Simulation summary

HSE06-D3(BJ)//r2SCAN+rVV10 predicts that the reaction ethanedithiol → C2H5S2* + H* (by S-H scission, opening one of the surface's Si-O bonds; ethanedithiol = 1,2-ethanedithiol) on a-SiO2 (4.1 OH/nm²) (1.45 nm² cell) (remark: r2SCAN+rVV10 missed its lab check on barriers; one patch of a glass that a learned potential made; the slab has a lower form) has a surface reaction barrier starting from the adsorbed state of 1.47 eV and an E_TS − E(separated reactants) of 0.45 eV.
r2SCAN-D4//ωB97X-D3(BJ) gives the Cl-loss channel forming IrCl3⁻ in DEA to gaseous IrCl4 (remark: not checked against measurements; a ground state's spin is unsure) a thermodynamic energy threshold E_thr at 0 K of -0.47 eV.
r2SCAN+rVV10 gives polar Pca2₁ Hf0.5Zr0.5O2 containing Sc on 6.25% of cation sites together with compensating O-site vacancies on 1.56% of O sites ((001) film at -2% biaxial strain, one quasi-random Hf15Zr15Sc2O63 cell, uniform polarization reversal with oxygen crossing the cation planes, through Pbcm) an average anion displacement relative to the cations of 0.694 angstrom and an average dynamical charge per anion along the switching path of -1.96 e.
HSE gives titanium at an interstitial site in β-Si3N4 (net spin 2 μB at charge 0 and 1 μB at charge -1, in a metastable form at charge -1) (remark: one charge is never the lowest (negative U); such values missed their lab check) a photoluminescence linewidth at 0 K for recombination of a valence-band hole with the defect in charge state -1 of 0.51 eV.